Computed values

Crystal	Symmetry	System	Method	Remark	Result
alpha-quartz SiO₂	P3₂21	Ge_{Si}-Cuᵢ associate, charge +2, spin 1/2, about C1 symmetry, nucleus: O with 2 Si at 1.63 to 1.66 Å, 2.46 Å from the atom with the most spin	r2SCAN on HSE06 geometries	-	quadrupole coupling eQVzz/h of ¹⁷O -4.55 MHz; net spin on the atom (in its Voronoi cell) 0.018 electrons
bare Al(111)	-	reaction BH3 → BH2* + H* (dissociative adsorption), 1.10 nm² cell	RPBE//r2SCAN+rVV10	r2SCAN+rVV10 missed its lab check on barriers	activation barrier (from the adsorbed state) 1.22 eV; transition-state energy (relative to the separated reactants) 0.15 eV; reverse barrier 0.34 eV
W in place of Al at the metastable CSL interface of RuAl (110) and O-terminated α-quartz-structured SiO₂ (0001)	-	area per solute 1.26 nm², supercell with 10:6 surface cells, rotation angle 0°, in-plane strains in SiO₂ of 1.1% and -1%	DFT-PBEsol	the same calculation in r2SCAN missed its lab check; an idealized interface, with no sites tried inside the SiO2; the partner has distorted; the clean interface may be only metastable; the interface was relaxed in a higher electronic state; the conductor would break within itself first; the fracture surfaces are metastable; the bare oxygen-rich face may have a lower form	Rice-Wang change in the work of separation per solute atom (negative if embrittling) (solute on the RuAl fracture surface) 0.11 eV
wurtzite AlN	-	Y_{Al}-Y_{Al} associate, charge -1, spin 1/2, about Cs symmetry, nucleus: Al with 4 N at 1.87 to 1.90 Å, 5.33 Å from the atom with the most spin	PBEsol on HSE06 geometries	-	quadrupole coupling eQVzz/h of ²⁷Al 2.14 MHz; net spin on the atom (in its Voronoi cell) 0.010 electrons